First-principles data

triclinic NaBiH2F8 (P-1, No. 2) by r2SCAN+SOC → valence spin splitting 0.00 meV, valence spin splitting coefficient α 0.00 eV Å, conduction spin splitting 0.00 meV, conduction spin splitting coefficient α 0.00 eV Å
In2SnO5 (Cmcm) by r2SCAN+SOC → valence spin splitting 0.00 meV, valence spin splitting coefficient α 0.00 eV Å, conduction spin splitting 0.00 meV, conduction spin splitting coefficient α 0.00 eV Å
triclinic C8H23AgN2O5 (P-1, No. 2) by r2SCAN+SOC → valence spin splitting 0.00 meV, valence spin splitting coefficient α 0.00 eV Å, conduction spin splitting 0.00 meV, conduction spin splitting coefficient α 0.00 eV Å
C12H14Br2N2Zn (C2/c) by r2SCAN+SOC → valence spin splitting 0.00 meV, valence spin splitting coefficient α 0.00 eV Å, conduction spin splitting 0.00 meV, conduction spin splitting coefficient α 0.00 eV Å
trigonal YSc3C2S2 (P3m1, No. 156) by r2SCAN+SOC → valence spin splitting 0.00 meV, conduction spin splitting 0.00 meV, conduction spin splitting coefficient α 0.05 eV Å
tetragonal Y2O2(SO4) (yttrium oxysulfate) (I-42m, No. 121) by r2SCAN+SOC → valence spin splitting 0.00 meV, conduction spin splitting 0.00 meV
orthorhombic RbLiO (Pnma, No. 62) by r2SCAN+SOC → valence spin splitting 0.00 meV, valence spin splitting coefficient α 0.00 eV Å, conduction spin splitting 0.00 meV, conduction spin splitting coefficient α 0.00 eV Å
tetragonal Rb2RaBr4 (I-42d, No. 122) by r2SCAN+SOC → valence spin splitting 0.00 meV, conduction spin splitting 0.00 meV
monoclinic CsTl3Se2 (C2/m, No. 12) by r2SCAN+SOC → valence spin splitting 0.00 meV, valence spin splitting coefficient α 0.00 eV Å, conduction spin splitting 0.00 meV, conduction spin splitting coefficient α 0.00 eV Å
triclinic C6H12O6 (P-1, No. 2) by r2SCAN+SOC → valence spin splitting 0.00 meV, valence spin splitting coefficient α 0.00 eV Å, conduction spin splitting 0.00 meV, conduction spin splitting coefficient α 0.00 eV Å
Ba2SrUO6 (Fm-3m) by r2SCAN+SOC → valence spin splitting 0.00 meV, valence spin splitting coefficient α 0.00 eV Å, conduction spin splitting 0.00 meV, conduction spin splitting coefficient α 0.00 eV Å
tetragonal Ba4GeAs4 (P42/nmc, No. 137) by r2SCAN+SOC → valence spin splitting 0.00 meV, valence spin splitting coefficient α 0.00 eV Å, conduction spin splitting 0.00 meV, conduction spin splitting coefficient α 0.00 eV Å
orthorhombic Li3P7 (trilithium heptaphosphide) (P212121, No. 19) by r2SCAN+SOC → valence spin splitting 0.00 meV, conduction spin splitting 4 meV
BaGa2Br6 (R3) by r2SCAN+SOC → valence spin splitting 11 meV, conduction spin splitting 0.00 meV
hexagonal La2O2Se (lanthanum oxyselenide) (P63/mmc, No. 194) by r2SCAN+SOC → valence spin splitting 0.00 meV, valence spin splitting coefficient α 0.00 eV Å, conduction spin splitting 0.00 meV, conduction spin splitting coefficient α 0.00 eV Å
CsCN7 (P212121) by r2SCAN+SOC → valence spin splitting 0.00 meV, conduction spin splitting 0.00 meV
monoclinic SrCuAlSe3 (P21/m, No. 11) by r2SCAN+SOC → valence spin splitting 0.00 meV, valence spin splitting coefficient α 0.00 eV Å, conduction spin splitting 0.00 meV, conduction spin splitting coefficient α 0.00 eV Å
orthorhombic HgBeS2 (Pmn21, No. 31) by r2SCAN+SOC → valence spin splitting 17 meV, valence spin splitting coefficient α 0.37 eV Å, conduction spin splitting 0.00 meV, conduction spin splitting coefficient α 0.06 eV Å
monoclinic AlVO4 (aluminium vanadate) (P2/c, No. 13) by r2SCAN+SOC → valence spin splitting 0.00 meV, valence spin splitting coefficient α 0.00 eV Å, conduction spin splitting 0.00 meV, conduction spin splitting coefficient α 0.00 eV Å
triclinic C18H13NO2 (P-1, No. 2) by r2SCAN+SOC → valence spin splitting 0.00 meV, valence spin splitting coefficient α 0.00 eV Å, conduction spin splitting 0.00 meV, conduction spin splitting coefficient α 0.00 eV Å
orthorhombic K2CuBr2Cl (Cmcm, No. 63) by r2SCAN+SOC → valence spin splitting 0.00 meV, valence spin splitting coefficient α 0.00 eV Å, conduction spin splitting 0.00 meV, conduction spin splitting coefficient α 0.00 eV Å
trigonal BiSF (P3m1, No. 156) by r2SCAN+SOC → valence spin splitting 25 meV, conduction spin splitting 220 meV, conduction spin splitting coefficient α 1.7 eV Å
trigonal LaSnSbO6 (P312, No. 149) by r2SCAN+SOC → valence spin splitting 17 meV, conduction spin splitting 0.00 meV
Sr7SiN6 (Pbcn) by r2SCAN+SOC → valence spin splitting 0.00 meV, valence spin splitting coefficient α 0.00 eV Å, conduction spin splitting 0.00 meV, conduction spin splitting coefficient α 0.00 eV Å